According to HSE06, rhombohedral Zr3TiN4 (No. 166) has a calculated energy band gap of 0.00 eV.